ZrSSe (space group P3m1), neutral S_Se defect, vs. pure elements, 27 atoms/cell
functional: DFT-LDA
remark: doubtful: it includes the strain energy of another functional's geometry
defect formation energy: -0.49 eV